Computed values

Formula, Space group, System, Theory, Remark, Result
ZrSiN₂O, "Cc, #9", "(010) surface plane, 11.5 Å slab", MACE-MPA-0 (machine-learned potential), -, specific surface energy 1.3 J/m^2
Ga₂Al₂N₃As, "P3m1, #156", "point defect Al_As (q = 0), simulation box of 32 atoms", DFT (PBE), -, mean outward NN displacement Δr around the defect -0.037 angstrom; largest host-atom relaxation distance 0.203 angstrom
Ag3In2BiO6, C2/m, "(010) surface, 10.2 Å film", vdW-DF-cx, doubtful: it includes the strain energy of another functional's geometry, specific surface energy 1.1 J/m^2
CsBiO₃ (cesium bismuth oxide), "Pm3̄m, #221", -, MACE-MPA-0 (machine-learned potential), -, longitudinal sound speed in the polycrystalline material 4.005 km s⁻¹; polycrystalline transverse sound velocity 2.358 km s⁻¹; elastic Debye temperature θD 298.4 K